When a gallium dopant on a boron site in NbPtB (Cmcm) (1 of 10 replaced) is calculated with r²SCAN, the lattice parameter a is 3.466 Å, the cell length b is 14.01 Å, the lattice parameter c is 3.218 Å, the doped-site bond distance d_avg, averaged over the 2 nearest neighbours is 2.048 Å and the change in cell volume per atom is 2.787 %.
We ran r²SCAN on a neutral niobium vacancy defect in ZrNbGa (P4/nmm) (24-atom simulation cell) and found that its electronic DOS in a window of about ±0.4 eV centered on the Fermi energy is 0.780 states/eV per atom.
We ran r2SCAN+SOC on an antimony dopant on a silicon site in Hf3Si2 (P4/mbm) (1 of 12 replaced) (remark: doubtful: it includes the strain energy of another functional's geometry) and found that its ΔE_sub is 1.1 eV.
We ran HSE03 on the (001) surface of AlNbO4 (P2/c) (12.2 Å film) (remark: doubtful: it includes the strain energy of another functional's geometry) and found that its surface energy is 1.4 J/m².
We ran r²SCAN on the (10-10) Ti3Co2Cu surface (P-3m1) (film 10.9 angstroms in thickness) (remark: doubtful) and found that its electronic DOS in a window of about ±0.2 eV centered on the Fermi energy is 0.699 states/eV per atom, its spin polarization near the Fermi level is 12.08 % and its largest local magnetic moment (spin contribution) is 1.536 μ_B.
When the (11-20) RbK2Bi surface (P-6m2) (film 15.4 angstroms in thickness) is calculated with r2SCAN+D4, the calculated min. direct gap is 0.174 eV.
When the (010) surface of BaPd2SnSb (P21/m) (7.0 Å film) is calculated with WC, the E_vac − EF is 3.3 eV.
We ran HISS on a carbon dopant on a selenium site in chalcopyrite silver aluminum selenide (I-42d) (1 of 16 replaced) and found that its calculated widest DOS gap near the Fermi level EF is 1.584 eV and its calculated E_LUMO − E_HOMO is 1.064 eV. Experiment gives undoped AgAlSe2 (chalcopyrite, I-42d) a band gap of 2.55 eV.